Calculated properties

r²SCAN broken-symmetry total energies predicts that NV⁻ (cap: Ge) in 3C-SiC (¹³C: 1.8%, ²⁹Si: 1.6%) at strain ε = (+1, +1, 0)% has a zero-spin state above the triplet of 0.17 eV.